Simulation summary

When the formation of [Sb(C₅H₇O₂)(OH)₂] and H₂O from [Sb(OH)₃] and C₅H₈O₂ in aqueous solution (ligand, in any protonation state: acetylacetonate) is calculated with LC-ωPBE-D3(BJ)/SMD//B3LYP-D4 with no outer waters (remark: not checked against measurements, and ωB97M-V/SMD's mean absolute error on binding constants is 8.1 log units), the log K_eq at 25 °C is -4.7.
We ran ωB97M-V/SMD//B3LYP-D4 with 12 explicit outer waters on the solution-phase exchange [MoO(O₂)₂(OH)(H₂O)]⁻ + H₂O₂ ⇄ [MoO(HO₂)(O₂)₂(H₂O)]⁻ + H₂O (solvent: water) (ligand, in any protonation state: peroxide) (remark: not checked against measurements, and ωB97M-V/SMD's mean absolute error on binding constants is 1.8 log units) and found that its log K_eq at 25 °C is 1.8 and its Δ_rG⦵(25 °C) is -10.5 kJ mol⁻¹.
We ran PBE0-D3(BJ)/SMD//B3LYP-D4 with 12 explicit outer waters on the conversion of [WOF₅(OH)]²⁻ and HF to [WOF₆]²⁻ and H₂O in the aqueous phase (remark: not checked against measurements, and ωB97M-V/SMD's mean absolute error on binding constants is 1.8 log units) and found that its log K_eq at 25 °C is 3.1.
We ran PBE0-D3(BJ)/SMD//B3LYP-D4 with no outer waters on the uptake of one C₄H₆O₅ molecule by [TaO(OH)₃(H₂O)₂](aq) to produce [Ta(C₄H₄O₅)(OH)₃(H₂O)](aq) with loss of 2 H₂O (ligand, in any protonation state: L-malate) (remark: not checked against measurements, and ωB97M-V/SMD's mean absolute error on binding constants is 8.1 log units) and found that its log K_eq at 25 °C is 11.4.
When the formation of [SbF₃(H₂O)₂] and H₂O from [SbF₂(OH)(H₂O)₂] and HF in aqueous solution is calculated with PBE0-D3(BJ)/SMD//B3LYP-D4 with no outer waters (remark: not checked against measurements, and ωB97M-V/SMD's mean absolute error on binding constants is 8.1 log units), the log K_eq at 25 °C is 5.8.
When the aqueous equilibrium [TaF3(OH)2(H2O)] + HF ⇌ [TaF4(OH)(H2O)] + H2O is calculated with ωB97M-V/SMD//B3LYP-D4 with no outer waters (remark: not checked against measurements, and ωB97M-V/SMD's mean absolute error on binding constants is 8.1 log units), the log K_eq at 25 °C is 8.5 and the Δ_rG⦵(25 °C) is -48.5 kJ mol⁻¹.
When the uptake of one C₃H₇NO₂ molecule by [Ti(OH)₄(H₂O)₂](aq) to produce [Ti(C₃H₆NO₂)(OH)₃(H₂O)](aq) with loss of 2 H₂O (ligand, in any protonation state: β-alaninate) is calculated with LC-ωPBE-D3(BJ)/SMD//B3LYP-D4 with no outer waters (remark: not checked against measurements, and ωB97M-V/SMD's mean absolute error on binding constants is 8.1 log units), the log K_eq at 25 °C is 6.1.
When the binding of CH₃O₃S⁻ to [Hf(OH)₄(H₂O)₂] in water with uptake of one H⁺ to form [Hf(CH₃O₃S)(OH)₃(H₂O)₂] and H₂O (ligand, in any protonation state: methanesulfonate) is calculated with ωB97M-V/SMD//B3LYP-D4 with 12 explicit outer waters (remark: not checked against measurements, and ωB97M-V/SMD's mean absolute error on binding constants is 1.8 log units), the log K_eq at 25 °C is 5.8 and the Δ_rG⦵(25 °C) is -33.3 kJ mol⁻¹.
When the uptake of one C₆H₆O₂ molecule by [As(OH)₃](aq) to produce [As(C₆H₄O₂)(OH)](aq) with loss of 2 H₂O (ligand, in any protonation state: catecholate) is calculated with r2SCAN-D4/SMD//B3LYP-D4 with 12 explicit outer waters (remark: not checked against measurements, and ωB97M-V/SMD's mean absolute error on binding constants is 1.8 log units; a structure keeps a stray imaginary mode), the log K_eq at 25 °C is -2.5.
We ran ωB97M-V/SMD//B3LYP-D4 with no outer waters on the formation of [MoF₄(H₂O)₂] and H₂O from [MoF₃(OH)(H₂O)₂] and HF in aqueous solution (remark: not checked against measurements, and ωB97M-V/SMD's mean absolute error on binding constants is 8.1 log units; a structure keeps a stray imaginary mode) and found that its log K_eq at 25 °C is 4.2 and its Δ_rG⦵(25 °C) is -24.0 kJ mol⁻¹.
We ran ωB97M-V/SMD//B3LYP-D4 with 12 explicit outer waters plus a DLPNO-CCSD(T) correction found without them on the aqueous equilibrium [MoO2(OH)2(H2O)] + C2H6O2 ⇌ [MoO2(C2H5O2)(OH)(H2O)] + H2O (ligand, in any protonation state: ethylene glycol) (remark: not checked against measurements, and ωB97M-V/SMD's mean absolute error on binding constants is 1.8 log units) and found that its log K_eq at 25 °C is 7.1.
When the solution-phase exchange [GeF(OH)₄]⁻ + HF ⇄ [GeF₂(OH)₃]⁻ + H₂O (solvent: water) is calculated with ωB97M-V/SMD//B3LYP-D4 with no outer waters (remark: not checked against measurements, and ωB97M-V/SMD's mean absolute error on binding constants is 8.1 log units), the log K_eq at 25 °C is 9.7 and the Δ_rG⦵(25 °C) is -55.6 kJ mol⁻¹.
When the solution-phase exchange [Ge(OH)₅]⁻ + H₂O₂ ⇄ [Ge(HO₂)(OH)₄]⁻ + H₂O (solvent: water) (ligand, in any protonation state: peroxide) is calculated with ωB97M-V/SMD//B3LYP-D4 with no outer waters (remark: not checked against measurements, and ωB97M-V/SMD's mean absolute error on binding constants is 8.1 log units), the log K_eq at 25 °C is 1.8 and the Δ_rG⦵(25 °C) is -10.1 kJ mol⁻¹.
We ran PBE0-D3(BJ)/SMD//B3LYP-D4 with no outer waters and a literature proton hydration energy on the aqueous equilibrium [Zr(OH)4(H2O)2] + H2NSO3⁻ + H⁺ ⇌ [Zr(H2NSO3)(OH)3(H2O)3] (ligand, in any protonation state: sulfamate) (remark: not checked against measurements, and ωB97M-V/SMD's mean absolute error on binding constants is 8.1 log units) and found that its log K_eq at 25 °C is 3.2.
When the aqueous equilibrium [WO2F2(OH)(H2O)]⁻ + HF ⇌ [WO2F3(H2O)]⁻ + H2O is calculated with ωB97M-V/C-PCM//B3LYP-D4 with no outer waters (remark: not checked against measurements, and ωB97M-V/SMD's mean absolute error on binding constants is 8.1 log units), the log K_eq at 25 °C is 6.7.
We ran PBE0-D3(BJ)/SMD//B3LYP-D4 with 12 explicit outer waters on the conversion of [MoO₄]²⁻ and C₆H₆O₂ to [MoO₃(C₆H₄O₂)]²⁻ and H₂O in the aqueous phase (ligand, in any protonation state: catecholate) (remark: not checked against measurements, and ωB97M-V/SMD's mean absolute error on binding constants is 1.8 log units) and found that its log K_eq at 25 °C is -1.5.
When the aqueous equilibrium [MoO2(OH)2(H2O)] + C6H5NO2 ⇌ [MoO2(C6H4NO2)(OH)(H2O)] + H2O (ligand, in any protonation state: picolinate) is calculated with PBE0-D3(BJ)/SMD//B3LYP-D4 with no outer waters (remark: not checked against measurements, and ωB97M-V/SMD's mean absolute error on binding constants is 8.1 log units), the log K_eq at 25 °C is 4.7.
We ran r2SCAN-D4/SMD//B3LYP-D4 with 12 explicit outer waters on the aqueous-phase reaction [Zr(OH)₂(H₂O)₆]²⁺ + C₅H₈O₂ → [Zr(C₅H₇O₂)(OH)(H₂O)₄]²⁺ + 3 H₂O (ligand, in any protonation state: acetylacetonate) (remark: not checked against measurements, and ωB97M-V/SMD's mean absolute error on binding constants is 1.8 log units) and found that its log K_eq at 25 °C is 8.6.
When the uptake of one C₂H₅NO₂ molecule by [Zr(OH)₄(H₂O)₂](aq) to produce [Zr(C₂H₄NO₂)(OH)₃(H₂O)](aq) with loss of 2 H₂O (ligand, in any protonation state: acetohydroxamate) is calculated with PBE0-D3(BJ)/SMD//B3LYP-D4 with 12 explicit outer waters (remark: not checked against measurements, and ωB97M-V/SMD's mean absolute error on binding constants is 1.8 log units), the log K_eq at 25 °C is 8.7.
We ran PBE0-D3(BJ)/SMD//B3LYP-D4 with no outer waters and a literature proton hydration energy on the aqueous equilibrium [HfCl(OH)3(H2O)2] + Cl⁻ + H⁺ ⇌ [HfCl2(OH)2(H2O)2] + H2O (remark: not checked against measurements, and ωB97M-V/SMD's mean absolute error on binding constants is 8.1 log units) and found that its log K_eq at 25 °C is 9.5.
We ran ωB97M-V/SMD//B3LYP-D4 with no outer waters and a literature proton hydration energy on [SnCl₂(OH)₂(H₂O)₂](aq) + H⁺(aq) + Cl⁻(aq) = [SnCl₃(OH)(H₂O)₂](aq) + H₂O (remark: not checked against measurements, and ωB97M-V/SMD's mean absolute error on binding constants is 8.1 log units) and found that its log K_eq at 25 °C is 8.0 and its Δ_rG⦵(25 °C) is -45.6 kJ mol⁻¹.
We ran PBE0-D3(BJ)/SMD//B3LYP-D4 with no outer waters on the aqueous equilibrium [TaO(OH)3(H2O)2] + H2O2 ⇌ [Ta(O2)(OH)3(H2O)2] + H2O (ligand, in any protonation state: peroxide) (remark: not checked against measurements, and ωB97M-V/SMD's mean absolute error on binding constants is 8.1 log units) and found that its log K_eq at 25 °C is 6.2.
We ran DLPNO-CCSD(T)/CBS//B3LYP-D4 plus ωB97M-V/SMD solvation with no outer waters and a literature proton hydration energy on the formation of [MoO₃Cl]⁻ from [MoO₃(OH)]⁻, Cl⁻ and H⁺ in aqueous solution with release of H₂O (remark: not checked against measurements, and ωB97M-V/SMD's mean absolute error on binding constants is 8.1 log units) and found that its log K_eq at 25 °C is 9.8.
When the solution-phase exchange [MoO(OH)₄]⁻ + HF ⇄ [MoOF(OH)₃]⁻ + H₂O (solvent: water) is calculated with LC-ωPBE-D3(BJ)/SMD//B3LYP-D4 with no outer waters (remark: not checked against measurements, and ωB97M-V/SMD's mean absolute error on binding constants is 8.1 log units), the log K_eq at 25 °C is 8.8.